Calculated properties

CH₃CH₂C adsorbed on the Al/Sc-terminated Al₃Sc(111) surface by rev-vdW-DF2 (remark: this method missed its lab check) → formation energy (against CH4(g) and H2(g)) 2.53 eV
O interstitial in amorphous In-Zn-O (In:Zn = 1:1), at a site where it rests at charge 0 as a peroxide ion, with O bonded to Zn at 1.94 Å, In at 2.22 Å, Zn at 2.38 Å, and O bonded to Zn at 1.95 Å, In at 2.28 Å, Zn at 2.47 Å, Fermi level at the conduction band minimum, against ½O2 by HSE06 (remark: a learned potential made the glass; not checked against measurements, and a related check on crystals missed; one site in one model) → formation energy (charge 0) 1.03 eV, formation energy (charge -2) 0.02 eV
Al(iPr-amd)I adsorbed on Al-terminated θ-CuAl2(001), iPr-amd: N,N'-diisopropylacetamidinate by rev-vdW-DF2 (remark: this method missed its lab check) → formation energy (against Al(s), CH4(g), NH3(g), HI(g) and H2(g)) 3.25 eV
F on O's site in amorphous InGaZnO4 (cooled at 3 K/ps), mean over sites, Fermi level at the conduction band minimum, against ½F2 and ½O2 by DD-PBE0 (remark: a learned potential made the glass; not checked against measurements; some sites trap no further electrons; some of its traps are shallow in r2SCAN, and may ionise in a larger cell) → formation energy (charge -1) 0.29 eV
CH₃CH(ads) on Mo(111) by rev-vdW-DF2 (remark: this method missed its lab check) → formation energy (against CH4(g) and H2(g)) 1.15 eV
AlH3I adsorbed on Al-terminated Al3Ta(110) by RPBE//rev-vdW-DF2 (remark: the same calculation in rev-vdW-DF2 missed its lab check) → formation energy (against Al(s), HI(g) and H2(g)) -1.78 eV
Al(CH₃)Cl(ads) on Ni(111) by r²SCAN+rVV10//rev-vdW-DF2 (remark: the same calculation in rev-vdW-DF2 missed its lab check; some starts fell apart, so it may be short-lived) → formation energy (against Al(s), CH4(g), HCl(g) and H2(g)) -2.20 eV
fluorine substituting for oxygen in amorphous indium gallium zinc oxide (In:Ga:Zn = 1:3:6), mean across 7 sites, defect anion's nearest neighbours 1 Ga and 2 Zn, Fermi level at Ec, referred to ½F₂ and ½O₂ by HSE06 (remark: a learned potential made the glass; not checked against measurements) → formation energy (charge +1) -0.44 eV
niobium diboride (NbB₂) [P6/mmm, hexagonal], neutral niobium vacancy by optB86b-vdW on r²SCAN geometries (remark: not checked against measurements) → formation energy (against bulk Nb) 1.57 eV
SiH3 adsorbed on Si-terminated NiSi2(111) precovered with 3.3 acac per nm², 1.54 nm² cell, acac: acetylacetonate by RPBE//rev-vdW-DF2 (remark: the same calculation in rev-vdW-DF2 missed its lab check on clean surfaces) → formation energy (against SiH4(g) and H2(g)) 0.17 eV
Ti(cyclo[CCHCHCHCH])(N(CH3)2)3 adsorbed on Al-terminated Al3Ti(110) by rev-vdW-DF2 (remark: this method missed its lab check) → formation energy (against Ti(s), CH4(g), NH3(g) and H2(g)) 8.43 eV
CHC(ads) on Ir(111) by rev-vdW-DF2 (remark: this method missed its lab check) → formation energy (against CH4(g) and H2(g)) 2.51 eV
CH₃CHCHC/C49-TiSi₂(021) (Si-terminated, a < c < b) by rev-vdW-DF2 (remark: this method missed its lab check) → formation energy (against CH4(g) and H2(g)) 3.38 eV
CH₂CHCH surface species on a Mo₅Si₃(110) slab with silicon termination by r²SCAN+rVV10//rev-vdW-DF2 (remark: the same calculation in rev-vdW-DF2 missed its lab check) → formation energy (against CH4(g) and H2(g)) 2.83 eV
C interstitial near the SiO₂/4H-SiC(112̄0) interface, 4.7 Å into the amorphous SiO2 from interface 1, bonded to 2 O + 1 Si at charge +2, bonded to 1 O + 2 Si at charge -2, Fermi level at the VBM of 4H-SiC, against graphite by HSE06 (remark: one site in one model; includes a wider rearrangement of the stack; not checked against measurements) → formation energy (charge 0) 4.62 eV
Ti(CH3NCH2)(N(CH3)2)2Cp adsorbed on N/Ti-terminated TiN(100) by RPBE//rev-vdW-DF2 (remark: the same calculation in rev-vdW-DF2 missed its lab check) → formation energy (against Ti(s), CH4(g), NH3(g) and H2(g)) 13.36 eV